Simulation summary

Calculations on Ba₂MgPd₄Sb₃ in #115 with r2SCAN yield a density of states within about 0.4 eV of the Fermi level of 0.442 states/eV per atom.
Calculations on the neutral Al vacancy (VAl) (next to 6 Al, 2 Nb and 4 Ti) in Ti₃Nb₃Al₁₀ in #65 (32-atom cell) with r2SCAN yield a mean outward shift of the defect site's first shell of neighbours of -0.007 Å and a largest shift of a host atom of 0.079 Å.
Calculations on Cu₃Al₂GaTe₆ in #157 with PBEsol yield a longitudinal speed of sound in a polycrystal of 3.779 km/s, a transverse speed of sound in a polycrystal of 1.839 km/s and an elastic Debye temperature of 205.1 K.
With r2SCAN+SOC, we obtain for Ta₃Nb₃Co₇ in #160 a density of states within about 0.4 eV of the Fermi level of 1.138 states/eV per atom.
With rev-vdW-DF2, we obtain for the (110) surface of HfZrAg in I4mm (6.8 Å film) (remark: doubtful: it includes the strain energy of another functional's geometry) a surface energy of 2.0 J/m².
Calculations on a neutral In antisite on the P site (InP) (site 2 of 3) in In₂PAs in #25 (32-atom cell) with BEEF-vdW (remark: doubtful: the moment doesn't fit the electron count, so bands are partly filled on this k-mesh) yield a net spin moment of the cell of 1.557 μB and a largest spin moment on one atom of 0.203 μB.
Calculations on ScZnCrO₄ in #74 with r2SCAN+rVV10 yield a largest spin moment on one atom of 2.534 μB.
With MACE-MPA-0 (machine-learned potential), we obtain for the (100) surface of LiCaBi in Pnma (15.4 Å film) a surface energy of 0.8 J/m².